Calculated properties

According to r2SCAN+rVV10, GaCoBa (P4/nmm, #129) has a colour CIELAB (L*) of 73, a colour CIELAB (a*) of -3, a colour CIELAB (b*) of 7 and a colour CIELAB (C*) of 7. At the r²SCAN level, Sc5PtGa4 (P4/mmm) shows a colour CIELAB (L*) of 80, a colour CIELAB (a*) of -1, a colour CIELAB (b*) of 4 and a colour CIELAB (C*) of 4. At the r2SCAN+rVV10 level, ScSe3 (Cmcm) shows a colour CIELAB (L*) of 76, a colour CIELAB (a*) of 20, a colour CIELAB (b*) of 3 and a colour CIELAB (C*) of 20. According to r²SCAN, AlZnNiLa (R3m, #160) has a colour CIELAB (L*) of 77, a colour CIELAB (a*) of 4, a colour CIELAB (b*) of 4 and a colour CIELAB (C*) of 6. According to r²SCAN, Ni3Mn2As (R-3m, #166) has a colour CIELAB (L*) of 79, a colour CIELAB (a*) of 2, a colour CIELAB (b*) of 9 and a colour CIELAB (C*) of 9. According to r²SCAN, Ag5Pd3 (Cmmm, #65) has a colour CIELAB (L*) of 78, a colour CIELAB (a*) of 2, a colour CIELAB (b*) of 5 and a colour CIELAB (C*) of 5. At the r²SCAN level, HfZrMoZn (P4mm) shows a colour CIELAB (L*) of 74, a colour CIELAB (a*) of 3, a colour CIELAB (b*) of -2 and a colour CIELAB (C*) of 3. According to r²SCAN, Y2InAl (P4/mmm) has a colour CIELAB (L*) of 82, a colour CIELAB (a*) of 1, a colour CIELAB (b*) of 0.00 and a colour CIELAB (C*) of 1. According to r²SCAN, V4Mn3Ir (Pmmm) has a colour CIELAB (L*) of 77, a colour CIELAB (a*) of 2, a colour CIELAB (b*) of 1 and a colour CIELAB (C*) of 2. At the r²SCAN level, RuNb3B7 (Cmcm, #63) shows a colour CIELAB (L*) of 83, a colour CIELAB (a*) of 0.00, a colour CIELAB (b*) of 6 and a colour CIELAB (C*) of 6. According to r²SCAN, Sn3Pt4Ca2Sb (P-4m2, #115) has a colour CIELAB (L*) of 82, a colour CIELAB (a*) of -5, a colour CIELAB (b*) of 16 and a colour CIELAB (C*) of 17. At the r²SCAN level, Rh4Y3Ge4 (Immm, #71) shows a colour CIELAB (L*) of 76, a colour CIELAB (a*) of 3, a colour CIELAB (b*) of 9 and a colour CIELAB (C*) of 10. According to r²SCAN, VRu2Ge (P4/mmm, #123) has a colour CIELAB (L*) of 81, a colour CIELAB (a*) of -3, a colour CIELAB (b*) of 3 and a colour CIELAB (C*) of 4. At the r²SCAN level, Zr2Rh3Ir3 (Pmmm) shows a colour CIELAB (L*) of 77, a colour CIELAB (a*) of 8, a colour CIELAB (b*) of -2 and a colour CIELAB (C*) of 8. At the r²SCAN level, Pt3Si (P4/mbm, #127) shows a colour CIELAB (L*) of 79, a colour CIELAB (a*) of 1, a colour CIELAB (b*) of 4 and a colour CIELAB (C*) of 4. According to r²SCAN, InAu4PdSr (I-4m2, #119) has a colour CIELAB (L*) of 81, a colour CIELAB (a*) of 3, a colour CIELAB (b*) of 2 and a colour CIELAB (C*) of 4.